Crystal; Symmetry; Case; Method; Remark; Result
MgNb2Ir2; P4/mbm; (100) surface, 7.6 Å film; HSE06; -; work function φ 4.2 eV
Ca2Pd6Sn; P-3m1; -; PET-MAD-S 1.6 (machine-learned potential); -; "isotropic shear modulus μ (Hill approximation) 23.62 GPa; Hill-averaged Young's modulus 65.78 GPa; elastic constant C11 145.8 GPa; elastic constant C12 71.95 GPa; elastic constant C13 87.22 GPa; elastic constant C33 132.1 GPa"
RhCo; P3̄m1; (101̄0)-oriented surface, 4.5 Å thick layer; HSE06; doubtful: it includes the strain energy of another functional's geometry; specific surface energy 2.1 J/m2
GaGe2Sb; I-42d; neutral Ge vacancy, 32-atom cell, from the pure elements; SevenNet-0 (machine-learned potential); -; E_f 0.8 eV
Ir₂ZnAl; Fm3̄m; (110)-oriented surface, 10.6 Å thick layer; PBEsol; doubtful; DOS within ~0.2 eV of EF 0.523 states/eV per atom
zinc-blende BP; -; Te_B center, substitution level 1/27; r²SCAN+rVV10; -; ΔE_sub 8.1 eV
Sr₂Cu₂SSeF₂; P4mm; neutral Va_F center, 32-atom simulation cell; r²SCAN; -; "mean radial shift ⟨Δr⟩ of the defect's first neighbours (negative if inward) 0.023 angstrom; largest displacement of a host atom 0.025 angstrom"
BaRhPdSb2; -; (100) film, about 9 Å thick (on the ordered crystal's own axes), with Ir for the outermost Rh; r²SCAN; -; DOS within ~0.2 eV of EF 0.646 states/eV per atom
NbMo₅; C2/m; Ta_Nb center, substitution level 1/6; r²SCAN; -; DOS within ~0.4 eV of EF 0.540 states/eV per atom
Co4Sb4TeS3; P1; -; r²SCAN; -; "D_calc 7.259 g/cm3; nearest-neighbor distance averaged over all atoms 2.391 angstrom; lattice constant a 5.934 angstrom; length of lattice vector b 6.160 angstrom; lattice parameter c 6.163 angstrom; average distance d_avg from S to the 4 nearest atoms 2.407 angstrom"
CdSn₅Se₆; C2/m; (010)-oriented surface, 18.8 Å thick layer; LAK; doubtful: it includes the strain energy of another functional's geometry; specific surface energy 0.2 J/m2
CaCuSb; P6₃/mmc; Bi_Ca center, substitution level 1/8; HSE06; -; ΔE_sub 3.6 eV